Simulation summary

When Sr4Mg2In6Al7Cd (C2, #5) (short dopant–dopant distance) is calculated with OFR2 (remark: doubtful: it includes the strain energy of another functional's geometry), the interaction energy of the pair (negative for attraction) is 0.095 eV.

We ran DFT-PBEsol on Rh6Sn6SbS5 (P-1, #2) (intermediate defect pair) (remark: doubtful) and found that its interaction energy of the pair (negative for attraction) is 0.143 eV.

We ran vdW-DF2 on Sn3Ge6Si14P (P1, #1) (intermediate defect pair) (remark: doubtful: it includes the strain energy of another functional's geometry) and found that its interaction energy of the pair (negative for attraction) is 0.497 eV.

When B24AuSi7 (Cm) (close pair) is calculated with DFT (LDA) (remark: doubtful: it includes the strain energy of another functional's geometry), the interaction energy of the pair (negative for attraction) is -0.016 eV.

We ran r2SCAN+rVV10 on Bi6O3GeS5 (Cmme, #67) (intermediate defect pair) (remark: doubtful: the cells may differ in a second way, such as a distortion that only some of them made, so their differences needn't come from the stated change) and found that its interaction energy of the pair (negative for attraction) is 0.071 eV.

We ran DFT-PBEsol on ErPb7S8 (I4/mmm) (far pair) and found that its interaction energy of the pair (negative for attraction) is -0.042 eV.

When Y8SbB18 (C2/c, #15) (large pair separation) is calculated with PET-OMat-S (machine-learned potential), the interaction energy of the pair (negative for attraction) is 0.101 eV.

When Zn25Fe2Se27 (R3m, #160) (large pair separation) is calculated with MACE-MPA-0 (machine-learned potential) (remark: doubtful: the cells may differ in a second way, such as a distortion that only some of them made, so their differences needn't come from the stated change), the interaction energy of the pair (negative for attraction) is -0.014 eV.

We ran hybrid DFT (HSE06) on Ir8Al7Co (Fd-3m, #227) (large pair separation) (remark: doubtful: it includes the strain energy of another functional's geometry) and found that its interaction energy of the pair (negative for attraction) is 0.556 eV.

When Ga6Al2P2SiSb5 (P1) (close pair) is calculated with PET-OMat-S (machine-learned potential), the interaction energy of the pair (negative for attraction) is 0.299 eV.

When Hf3Nb6Al5Hg (Amm2) (middle pair) is calculated with r2SCAN+SOC (remark: doubtful: it includes the strain energy of another functional's geometry), the interaction energy of the pair (negative for attraction) is -0.176 eV.

When Nb9Pd25Ge2 (Cm, #8) (short dopant–dopant distance) is calculated with optB88-vdW (remark: doubtful: it includes the strain energy of another functional's geometry), the interaction energy of the pair (negative for attraction) is 0.993 eV.

We ran r2SCAN+D3(BJ)-ATM on Ti3Sn12S15P2Se13 (Cm, #8) (large pair separation) (remark: doubtful: it includes the strain energy of another functional's geometry) and found that its interaction energy of the pair (negative for attraction) is -0.142 eV.

When La3Co3Ni3As5P (Cmme) (close pair) is calculated with PET-OMat-S (machine-learned potential), the interaction energy of the pair (negative for attraction) is -0.070 eV.

We ran DFT-PBEsol on PdSi7O16 (P1, #1) (intermediate defect pair) (remark: doubtful: the cells may differ in a second way, such as a distortion that only some of them made, so their differences needn't come from the stated change) and found that its interaction energy of the pair (negative for attraction) is -0.025 eV.

We ran HSE06+D3(BJ) on Ta6GeSe11 (P31m, #157) (intermediate defect pair) (remark: doubtful: it includes the strain energy of another functional's geometry) and found that its interaction energy of the pair (negative for attraction) is -0.393 eV.

We ran PET-OMAD-S (machine-learned potential) on Ba4CuPt7 (C222_1, #20) (intermediate defect pair) and found that its interaction energy of the pair (negative for attraction) is 0.034 eV.

We ran SevenNet-0 (machine-learned potential) on Ca2Au4SO7 (P1, #1) (intermediate defect pair) and found that its interaction energy of the pair (negative for attraction) is 0.000 eV.

We ran BEEF-vdW on Ga9Al6P3As10Te2 (P1, #1) (short dopant–dopant distance) (remark: doubtful: it includes the strain energy of another functional's geometry) and found that its interaction energy of the pair (negative for attraction) is 0.232 eV.

When Y4Nb2Ir8GaSi5 (Cmm2, #35) (large pair separation) is calculated with hybrid DFT (HSE06) (remark: doubtful: it includes the strain energy of another functional's geometry), the interaction energy of the pair (negative for attraction) is 0.067 eV.

When Ga12Al9Ge2P19 (P1, #1) (intermediate defect pair) is calculated with DFT (r2SCAN) (remark: doubtful), the interaction energy of the pair (negative for attraction) is 0.179 eV.

We ran vdW-DF-cx on Na10Pd5S9O (P1, #1) (large pair separation) (remark: doubtful: it includes the strain energy of another functional's geometry) and found that its interaction energy of the pair (negative for attraction) is -0.130 eV.

When Ga7SeN8 (Cm, #8) (large pair separation) is calculated with MACE-MPA-0 (machine-learned potential) (remark: doubtful), the interaction energy of the pair (negative for attraction) is -0.157 eV.

When Ga2Al5SiP2Sb6 (Cm, #8) (intermediate defect pair) is calculated with r2SCAN+D3(BJ) (remark: doubtful: it includes the strain energy of another functional's geometry), the interaction energy of the pair (negative for attraction) is -0.102 eV.